Computed values

Sc2VO5 (I-4), Ta substituting for V (4-fold site), 1 in 5 by r²SCAN → lattice constant a 7.790 Å, unit-cell parameter c 14.60 Å, ⟨d⟩ from the doped site to its 4 NNs 1.855 Å, volumetric strain based on volume per atom 0.808 %
rhombohedral SrUO₄, substitutional Se impurity at the O site (10-fold site), 1 in 16 by GGA-PBEsol → lattice constant a 4.216 Å, unit-cell parameter c 17.72 Å, ⟨d⟩ from the doped site to its 10 NNs 2.940 Å, volumetric strain based on volume per atom 12.62 %